Computed values

yttrium chromium boride (YCrB$_{4}$) (space group Pbam)
functional: PBE
max. atomic spin moment m$_{s}$: 1.030 μ_B

lanthanum nickel zinc sulfide (La$_{2}$NiZnS$_{6}$) (space group R$\bar{3}$)
functional: PBE
electronic DOS g(E$_{F}$): 0.408 states/eV per atom